optB88-vdW//r²SCAN+rVV10 run on amorphous HfO2 surface bearing 6.7 OH groups per nm², reaction O-H* + Hf(NO3)4 → O-Hf(NO3)3* + HNO3, 1.19 nm² cell (remark: r2SCAN+rVV10 missed its lab check on barriers; a lower, reacted state exists; one patch of a glass that a learned potential made) finished: barrier height measured from the adsorbed state = 0.86 eV
rev-vdW-DF2//r²SCAN+rVV10 run on bare WC(0001), ending in W, reaction SiMe3(NMe2) → SiC4H12N* + CH3* (SiMe3(NMe2) = (dimethylamino)trimethylsilane), 0.88 nm² cell (remark: r2SCAN+rVV10 missed its lab check on barriers; a lower, reacted state exists) finished: barrier height measured from the adsorbed state = 0.58 eV
r²SCAN+rVV10 run on bare W(110), reaction SiH3* → SiH2* + H* (further dissociation; following SiH4 → SiH3* + H*; the grafted Si is bonded to three W of the surface), 1.13 nm² cell (remark: not checked against measurements) finished: activation energy barrier (Ea) = 0.04 eV, reverse activation energy = 0.47 eV
optB88-vdW//r²SCAN+rVV10 run on a-Si2N2O with mixed termination (1.7 NH2 + 3.4 OH + 3.4 NH per nm²), reaction SiCl4 → SiCl3* + Cl*, 1.18 nm² cell (remark: r2SCAN+rVV10 missed its lab check on barriers; its edge-sharing tetrahedra may be unusually reactive; one patch of a glass that a learned potential made; the slab has a lower form) finished: barrier height measured from the adsorbed state = 0.64 eV, saddle-point energy relative to the isolated reactants = 0.09 eV
ωB97M-V//r²SCAN+rVV10 run on 4H-SiC(0001), with one H on each top Si atom, reaction Si-H* + BuSH → Si-SBu* + H2 (BuSH = butanethiol), 0.98 nm² cell (remark: r2SCAN+rVV10 missed its lab check on barriers; on the hexagonally stacked one of this polytype's two terraces) finished: barrier height measured from the adsorbed state = 2.48 eV, saddle-point energy relative to the isolated reactants = 2.02 eV
r²SCAN+rVV10 run on clean (111) surface of germanium in its 2×2 adatom reconstruction, reaction Si2H6(g) → Si2H5* + H* (dissociative adsorption; Si2H5 goes to the Ge rest atom and H to the Ge adatom) at an adatom and the nearest rest atom (bare Ge and bare Ge), 1.66 nm² cell (remark: this method missed its lab check on barriers; a lower path may exist) finished: ΔE‡ (from the adsorbed state) = 0.75 eV, energy of the transition state above the separated reactants = 0.39 eV, reverse activation energy = 1.45 eV, overall energy barrier (largest rise from any state to a later one) = 0.75 eV
optB88-vdW//r²SCAN+rVV10 run on hydroxylated monoclinic ZrO2(-111), with 4.5 bridging OH per nm², reaction O-H* + RuCpEt(CO)2 → O-Ru(C5H5)(CO)2* + C2H6 (RuCpEt(CO)2 = dicarbonyl(cyclopentadienyl)(ethyl)ruthenium), 1.33 nm² cell (remark: r2SCAN+rVV10 missed its lab check on barriers; the saddle may be that of another motion) finished: barrier height measured from the adsorbed state = 1.62 eV, saddle-point energy relative to the isolated reactants = 0.68 eV
HSE06-D3(BJ)//r²SCAN+rVV10 run on β-Si3N4(0001) with 6.0 NH2 and 6.0 NH per nm², reaction N-SiH2(NEt2)* + H → N-SiH2* + HNEt2 (ligand's removal by a hydrogen atom; following N-H* + SiH2(NEt2)2 → N-SiH2(NEt2)* + HNEt2; the grafted Si is bonded to one NH of the surface), 1.50 nm² cell (remark: not checked against measurements; the saddle covers only part of the step) finished: ΔE‡ (from the adsorbed state) = 0.47 eV, energy of the transition state above the separated reactants = 0.47 eV
ωB97M-V//r²SCAN+rVV10 run on methylated amorphous SiO2 (a model of SiOCH), with 2.8 Si-CH3 and 1.4 OH per nm², reaction C4H12NOSi* + H* → C4H13NOSi at a full inhibitor layer of bis(dimethylamino)dimethylsilane (bound by SiMe2(NMe2)2 + H* → SiC4H12N* + C2H7N; 0.7 per nm²), 1.45 nm² cell (remark: r2SCAN+rVV10 missed its lab check on layers' densities and losses; from a constrained structure, not a true saddle; one patch of a glass that a learned potential made; the products lie above the transition state; the saddle may be that of another motion; the slab may have a lower form) finished: kinetic barrier = 5.75 eV
rev-vdW-DF2//r²SCAN+rVV10 run on bare TiN(100), reaction Ru(EtCp)(dmpd) → Ru(EtCp)* + dmpd* (Ru(EtCp)(dmpd) = (2,4-dimethylpentadienyl)(ethylcyclopentadienyl)ruthenium) at a full inhibitor layer of pyridine (bound by pyridine → C5H4N* + ½ H2; 4.5 per nm²), less one molecule per cell,, 1.78 nm² cell (remark: not checked against measurements; a structure isn't fully relaxed; from a constrained structure, not a true saddle; its electronic state is in doubt) finished: barrier height measured from the adsorbed state = 7.35 eV
RPBE//r²SCAN+rVV10 run on bare Mo(110) slab, reaction butanal → C4H7O* + H* (by C-H scission), 1.12 nm² cell (remark: r2SCAN+rVV10 missed its lab check on barriers) finished: barrier height measured from the adsorbed state = 0.35 eV, saddle-point energy relative to the isolated reactants = -0.65 eV
HSE06-D3(BJ)//r²SCAN+rVV10 run on Si0.5Ge0.5(100), with OH on each dimer's Si and H on its Ge, on alternate sides of the row, etch step (*Ge)(*GeH)(*Si)Si(OH) + HCl(g) → (*Ge)(*GeH)(*Si)SiCl + H2O(g) (HCl replacing OH), at the Si that starts bonded to O at 1.66, Si at 2.36, Ge at 2.40 and Ge at 2.47 Å, whose 1.66 Å bond breaks, 1.22 nm² cell (remark: r2SCAN+rVV10 missed its lab check on barriers; one random arrangement of the alloy) finished: barrier height ΔE‡ above the adsorbed pre-reaction complex = 0.82 eV, ΔETS vs. isolated reactants = 0.34 eV, transition-state energy relative to the adsorbed products = 1.03 eV
r²SCAN+rVV10 run on Si(001)-(2×1), bare except at the reaction site, reaction Si2H5* → SiH2* + SiH3* (decomposition of an adsorbed fragment; the group's SiH3 moves to a surface Si atom that is three or more bonds from its site, and its Si atom bonds to a surface Si atom that is two bonds from its site) at the two atoms of one dimer (Si-Si2H5 and Si-H), 2.36 nm² cell (remark: this method missed its lab check on barriers; a state with two lone dangling bonds may have a lower, spin-polarized form; other bonds change too) finished: activation energy barrier (Ea) = 1.47 eV, reverse activation energy = 2.21 eV
RPBE//r²SCAN+rVV10 run on clean Si(001)-2×1, reaction SiH3CH3(g) → SiH2CH3* + H* (dissociative adsorption; SiH2CH3 goes to the Sn atom and H to the Si atom) at the two atoms of one dimer (bare Si and bare Sn), 2.36 nm² cell (remark: r2SCAN+rVV10 missed its lab check on barriers; the saddle covers only part of the step) finished: ΔE‡ (from the adsorbed state) = 0.33 eV, energy of the transition state above the separated reactants = 0.25 eV
rev-vdW-DF2//r²SCAN+rVV10 run on Cu2O(100) with 5.6 bridging OH per nm² (a model of copper's native oxide), reaction O-H* + RuCpEt(CO)2 → O-Ru(C5H5)(CO)2* + C2H6 (RuCpEt(CO)2 = dicarbonyl(cyclopentadienyl)(ethyl)ruthenium), 1.43 nm² cell (remark: r2SCAN+rVV10 missed its lab check on barriers) finished: barrier height measured from the adsorbed state = 1.69 eV, saddle-point energy relative to the isolated reactants = 1.04 eV
optB88-vdW//r²SCAN+rVV10 run on (0001) facet of hexagonal La2O3 bearing 10.0 hydroxyl (OH) groups per square nanometer, reaction aniline → NHPh* + H* (by N-H scission), 1.20 nm² cell (remark: r2SCAN+rVV10 missed its lab check on barriers; includes a rearrangement of the surface; the slab has a lower form; the surface has many forms, and lower ones may exist) finished: barrier height measured from the adsorbed state = 0.40 eV
HSE06-D3(BJ)//r²SCAN+rVV10 run on bare anatase TiO2(101), etch step *Ti + *OH + HBr(g) → *Ti-Br + H2O(g) (HBr turning OH into H2O; once the site has reacted with 1 HBr), 1.16 nm² cell (remark: not checked against measurements; the barrier may be largely the molecule's release from another site) finished: barrier height ΔE‡ above the adsorbed pre-reaction complex = 0.58 eV, ΔETS vs. isolated reactants = -0.22 eV, transition-state energy relative to the adsorbed products = 0.60 eV, max(E_later − E_earlier) over all pairs of states on the reaction pathway, desorption included = 0.71 eV
HSE06-D3(BJ)//r²SCAN+rVV10 run on clean AlN(10-10) surface, etch step *NH2 + *NH → *N + NH3(g) (NH3 forming from NH2 and a neighbouring NH; once the site has reacted with 3 HF), 0.93 nm² cell (remark: not checked against measurements; the initial surface may have a lower form) finished: forward activation energy = 3.22 eV, ETS − E_products(ads) = 0.36 eV
HSE06-D3(BJ)//r²SCAN+rVV10 run on amorphous Al2O3 surface bearing 7.2 OH groups per nm², reaction O-H* + MoO2Br2 → O-MoOBr2(OH)*, 1.11 nm² cell (remark: r2SCAN+rVV10 missed its lab check on barriers; includes a surface proton's move; one patch of a glass that a learned potential made; the slab has a lower form) finished: barrier height measured from the adsorbed state = 1.15 eV
rev-vdW-DF2//r²SCAN+rVV10 run on bare Ru(0001), reaction SiH2Cl* → SiH2* + Cl* (further dissociation; following SiH2Cl2 → SiH2Cl* + Cl*; the grafted Si is bonded to three Ru of the surface), 1.01 nm² cell (remark: not checked against measurements; a ligand had already left the adsorbed group, unlike in the equation; the starting fragment isn't quite the equation's) finished: activation energy barrier (Ea) = 0.15 eV, reverse activation energy = 0.52 eV
rev-vdW-DF2//r²SCAN+rVV10 run on clean (110) surface of InP, reaction CBr4(g) → CBr3* + Br* (dissociative adsorption; CBr3 goes to the P atom and Br to the In atom) at two top atoms that surface each other across a trough (bare In and bare P), 1.47 nm² cell (remark: r2SCAN+rVV10 missed its lab check on barriers; its electronic state is in doubt) finished: ΔE‡ (from the adsorbed state) = 0.71 eV, energy of the transition state above the separated reactants = 0.05 eV, overall energy barrier (largest rise from any state to a later one) = 0.71 eV
r²SCAN+rVV10 run on hydrogenated amorphous Si network (H12Si108) in which 10% of the atoms are H, reaction Si-H + HF → Si-F + H2 of one molecule with one Si-H bond, at one 1.5 Å bond picked for a low product, with the attacked Si bonded to 1 H and 3 Si, and the leaving H to 1 Si (remark: barely checked against measurements; a learned potential made the glass; probably about 0.2 eV too low, to judge by coupled cluster on molecules) finished: activation energy relative to the molecule's lowest-energy state next to the bond = 1.44 eV
r²SCAN+rVV10 run on hydroxylated wurtzite ZnO(0001) (5.6 bridging OH nm⁻²), reaction O-H* + MoO2Cl2 → O-MoO2Cl* + HCl (first ligand exchange), 1.08 nm² cell (remark: this method missed its lab check on barriers; a higher saddle may lie on the way; a more strongly bound state lies off this path; other bonds change too; the polar slab has an unscreened field) finished: ΔE‡ (from the adsorbed state) = 1.38 eV, max(Ej − Ei) over all states i and later states j of the reaction path, including the desorbed state = 1.54 eV
RPBE//r²SCAN+rVV10 run on H-covered 2×2 In0.5Ga0.5P(001) surface, reaction PH3(g) + H* → PH2* + H2(g) (exchange with a surface group; the molecule's H atom bonds to the surface group's H atom, and the rest of the molecule stays on the surface) at a surface P atom, one H on each dimer, 1.28 nm² cell (remark: not checked against measurements; one random arrangement of the alloy) finished: ΔE‡ (from the adsorbed state) = 1.59 eV, energy of the transition state above the separated reactants = 1.69 eV, barrier for the back reaction of the adsorbed products = 0.99 eV, max(Ej − Ei) over all states i and later states j of the reaction path, including the desorbed state = 1.69 eV
RPBE//r²SCAN+rVV10 run on fluorinated In2O3(111) surface of the bixbyite phase at a F coverage of 3.4 nm⁻², ligand transfer F* + Sn(acac)2 → acac* + SnF(acac), which hands acac to a top In atom (originally bonded to 3 O and 3 F), 1.78 nm² cell (remark: r2SCAN+rVV10 missed its lab check on barriers; a higher saddle may lie on the way; a lower path may exist; the barrier may be largely the molecule's release from another site) finished: barrier height measured from the adsorbed state = 1.28 eV, ΔETS (relative to the separated reactants) = 1.97 eV, ETS − E_products(ads) = 1.05 eV
r²SCAN+rVV10 run on amorphous Zn2SiO4, reaction Si-O + H2O → Si-OH + H-O of one molecule with one Si-O bond, mean over 3 typical bonds (remark: barely checked against measurements; a learned potential made the glass; probably about 0.2 eV too low, to judge by coupled cluster on molecules; the search is unsure in glasses with a metal; at some sites the attacked bond doesn't fully break; includes the molecule's move from another atom, where it may react more easily) finished: activation energy relative to the molecule's lowest-energy state next to the bond = 1.43 eV
rev-vdW-DF2//r²SCAN+rVV10 run on H-covered Al0.25Ga0.75N(0001)-2×2 with N adatoms, reaction Mg(C5H5)2(g) + H* → MgC5H5* + C5H6(g) (exchange with a surface group; the molecule's C atom bonds to the surface group's H atom, and the rest of the molecule stays on the surface) at a surface N adatom, 1.04 nm² cell (remark: not checked against measurements; a higher saddle may lie on the way; one random arrangement of the alloy; the saddle covers only a later part of the step) finished: activation energy relative to the initial point of the path = 1.21 eV, energy of the transition state above the separated reactants = 0.57 eV, barrier for the back reaction of the adsorbed products = 0.55 eV, max(Ej − Ei) over all states i and later states j of the reaction path, including the desorbed state = 1.21 eV